DFT results

We ran PBE on InGa3Al2P6 (Cm) (biaxially strained by +2.4% in the (100) plane, cell otherwise fixed) and found that its average electron effective mass is 0.11 m_e.

When Zr3TiO8 (P4/mmm) is calculated with LDA (remark: doubtful), the average electron effective mass is 1.33 m_e.

When K4HI3 (P4/mmm) is calculated with PBE+D3, the average electron effective mass is 0.99 m_e.

We ran PBEsol+D3 on BaFCl (P4/nmm) and found that its average electron effective mass is 0.58 m_e.

When tetragonal PbTiO3 is calculated with PBEsol (remark: doubtful), the average electron effective mass is 0.77 m_e.

We ran PBE+U on ZrGeO4 (P2_1/c) and found that its average electron effective mass is 0.52 m_e.

We ran mBJ on CSi2O6 (C222) and found that its average electron effective mass is 0.60 m_e.

We ran PBE on In2Al2P3Sb (Cmm2) and found that its average electron effective mass is 0.11 m_e.